Computed values

a-In–Ga–Zn–O with cation ratio In:Ga:Zn = 3:1:1, O atom (of a hydroxyl; neighbours In at 2.20 Å (which has 5 O), In at 2.22 Å (5 O), In at 2.40 Å (6 O); H at 1.003 Å; 1.0 Å from the defect) at interstitial H (charge +1; as a hydroxyl; nearest metals In at 2.6 Å, Ga at 2.7 Å, In at 2.7 Å, In at 2.8 Å and In at 2.8 Å)
functional: HSE06 ΔSCF on r2SCAN geometries
remark: a learned potential made the glass; without the cell's charged background, about 0.2 eV higher per unit of positive charge
O 1s XPS binding energy shift vs. the mean over O atoms in the defect-free film: 1.02 eV

monoclinic zirconium oxide, substitutional N on the O site complexed with substitutional Al on the Zr site, energetically preferred configuration in each charge state
functional: HSE06
remark: the supercell may bias an open shell's anisotropy; not checked against measurements
formation energy shift per percent of tensile biaxial (001) strain, q = +3, at EF = EV: -27 meV/%
formation energy change per unit tensile strain under [100] uniaxial stress, q = +3, EF at the valence band maximum: 12 meV/%

vacancy-mediated diffusion of substitutional S paired with a vacancy on the Rh sublattice along the Σ3 (112)[1-10] symmetric tilt boundary of CsCl-type RhAl
functional: r²SCAN
remark: not checked against measurements
[1-10] migration barrier: 3.76 eV

ferroelectric orthorhombic hafnium dioxide, O vacancy complexed with substitutional Ti on the Hf site, charge +1, spin 1/2, on the O site with 4 Hf at a mean 2.18 Å, about C1 symmetry, nucleus: Ti with 6 O at 1.91 to 2.30 Å, part of the defect and with the most spin
functional: HSE06
remark: transition-metal guests' couplings missed their lab check; much of the isotropic part may be the PAW potential's error; the electron may be partly the host's own; the orbital term is left out, and may be large
principal value of A(⁴⁷Ti) with the smallest magnitude: 2.52 MHz
⁴⁷Ti principal hyperfine coupling constant (intermediate in magnitude): 23.1 MHz
largest-magnitude principal value of the ⁴⁷Ti hyperfine tensor: 56.0 MHz
core contribution to A_iso(⁴⁷Ti): 55.6 MHz